| Compound | Symmetry | System | Method | Remark | Electrical resistivity at 300 K [μΩ·cm] |
|---|---|---|---|---|---|
| ZrHfRu | I4mm | - | DFT-PBEsol | - | 24.3 |
| WV2TiN4 | No. 156 | using the TiTa2WN4 cell parameters | DFT-r2SCAN | doubtful | 69.9 |
| Ti3Ta2HfN6 | No. 187 | - | DFT-PBEsol | - | 45.7 |
| Zr3IrCuNiAl3 | P-6 | - | DFT-r2SCAN | - | 47.4 |
| ZrNbMo2N4 | Pmm2 | - | DFT-PBEsol | - | 33.4 |
| Pt5RuGe2Si | Amm2 | - | DFT-PBEsol | - | 45.8 |
| NbTiBa2O6 | No. 225 | - | DFT-PBEsol | - | 15.7 |
| ZnPtTi | No. 63 | using the HfPtZn cell parameters | DFT-PBEsol | - | 72.6 |
| RhV3Hf2 | No. 166 | - | DFT-PBEsol | - | 30.4 |
| Zn3Ge | No. 221 | using the Cu3Ge cell parameters | DFT-PBEsol | - | 3.5 |
| AuAg2Sr | No. 160 | - | DFT-PBEsol | - | 12.4 |
| InY2Ge | No. 38 | using the La2InGe cell parameters | DFT-r2SCAN | - | 63.9 |
| Pt6SrB2 | No. 191 | - | DFT-PBEsol | - | 8.0 |
| Hf4RuAlC2 | P-6m2 | - | DFT-PBEsol | - | 64.3 |
| W2Ti2N3 | No. 139 | - | DFT-PBEsol | - | 18.1 |
| Al7AuCa2 | No. 99 | - | DFT-PBEsol | - | 14.6 |
| Y3Mg5 | No. 139 | - | DFT-PBEsol | - | 50.8 |
| Zn5Y | No. 191 | - | DFT-PBEsol | - | 18.7 |
| Pt5Al | P4/mmm | - | DFT-r2SCAN | - | 17.0 |
| ZnTi2Sb3 | No. 115 | - | DFT-r2SCAN | - | 49.5 |
| Ir4NbMg3 | No. 123 | - | DFT-r2SCAN | - | 5.0 |
| ReHf | No. 221 | using the TiRe cell parameters | DFT-r2SCAN | - | 3.3 |
| La2SbTe | R3m | - | DFT-r2SCAN | - | 67.9 |
| PtPd6Ag | Fm-3m | - | DFT-r2SCAN | - | 11.4 |